Computed values

hydroxylated rutile SnO$_{2}$(110) with 4.7 terminal and 4.7 bridging OH per nm², surface Sn atom (bonded to 5 O, and to O of the adsorbate; 1.9 Å below the adsorbate-free surface's top heavy atom) beside the adsorbed product of the step OH* + EtOH → OEt* + H2O, surface concentration Γ = 0.78 nm⁻² by r2SCAN ΔSCF on r2SCAN+rVV10 geometries (remark: its lab check passed, but had no case like this; its calibration, in a metal, may not carry over; the product may have lower forms) -> Sn 3d5/2 BE (vs. E$_{vac}$ of the adsorbate-free surface, one-point calibration to experiment) 492.12 eV